First-principles data

Q: What does GGA-PBEsol give for HfNF [#166]?
A: The electron effective mass is 1.00 electron masses.

Q: What does r²SCAN give for B2 NiMn [#221] (uniaxial strain ε = +1.5% along [001]) (remark: without LO-TO splitting)?
A: The highest zone-center phonon is 263 cm⁻¹.